DFT results

With rev-vdW-DF2, we obtain for the band of the antisymmetric C-H stretch of CH3 bonded to O (the lower in wavenumber of 2 such; one mode per cell) at the reacting site after the step O-H* + O-Hf(OMe)3* → (O)2Hf(OMe)2* + MeOH (earlier: Hf(OMe)4 monomer binds at O-H and loses OMe as MeOH) on amorphous SiO2 with 4.1 OH per nm² (1.5 nm² cell) (remark: not checked against measurements; one small patch, and a learned potential made the glass; the product may have lower forms) an infrared intensity (per cell, field normal to the surface) of 0.6 km/mol.